amorphous InGaZnO4, O atom (bonded to 1 In, 1 Ga and 2 Zn; 3.72 Å from the defect) at interstitial H (charge -1; as a hydroxyl; nearest metals Zn at 2.3 Å, Ga at 2.4 Å, Zn at 2.6 Å, Ga at 2.7 Å and Zn at 2.7 Å) by r2SCAN (remark: such values missed their lab check; a learned potential made the glass; the structure isn't a minimum in HSE06; it may ionize in a larger cell; metals trap two of the electrons, and in HSE06 such forms are almost never as stable as charge +1; includes a lasting rearrangement of the glass) -> nuclear quadrupole coupling constant C_Q of ¹⁷O 1.89 MHz, η (EFG) 0.64